| Crystal | Symmetry | Theory | Resistivity rise at 300 K [% per K] | Resistivity at 77 K [μΩ cm] | Resistivity of 8nm wire along best of three axes at 300 K [μΩ cm] | Current weighted mean free path at 300 K [nm] | Drude lifetime at 300 K [fs] | Electronic thermal conductivity by Wiedemann Franz at 300 K [W/(m K)] |
|---|---|---|---|---|---|---|---|---|
| SrAu2Al5 | Immm | PBEsol + spin-orbit coupling | 0.37 | 2.9 | 31 | 10 | 12 | 38 |
| Pd5SiSn | P4/mmm | PBEsol + spin-orbit coupling | 0.36 | 2.4 | 47 | 26 | 35 | 57 |
| IrLaP | I41md | r2SCAN meta-GGA | 0.36 | 19 | 110 | 2.1 | 4.8 | 7.3 |
| Cu3Au-type Ir3Ta | - | PBEsol + spin-orbit coupling | 0.36 | 1.4 | 27 | 15 | 19 | 75 |